First-principles data

HCOOH* → HCOO* + H* on Cp-precovered Mo(110) (2.3 Cp/nm²), 1.75 nm² of surface per periodic cell / RPBE//rev-vdW-DF2 (remark: any barrier to entering the layer is left out) / energy of the transition state relative to the gas-phase reactant: 0.20 eV
GaAs (F-43m) at 6.25% B occupancy of the Ga site (1.4×10²¹ B atoms per cm³), without spin-orbit coupling, periodic arrangement of neutral dopant atoms, undoped bulk r2SCAN cell dimensions / TASK on r2SCAN geometries (remark: not checked against measurements) / energy of the conduction valley at L relative to the band edge (undoped host): 0.340 eV / change on doping in the energy of the conduction valley at L relative to the band edge: 0.056 eV